Computed values

When Hf3Co4Ge2Si2 (Immm) is calculated with DFT (r2SCAN), the bulk modulus is 180 GPa.
When Ta2Si (I4/mcm) is calculated with DFT (r2SCAN), the bulk modulus is 229 GPa.
We ran DFT (r2SCAN) on Nb6RuIr (Pm-3) and found that its bulk modulus is 227 GPa.
When SrCuSi4O10 (P4/ncc) is calculated with DFT (r2SCAN), the bulk modulus is 102 GPa.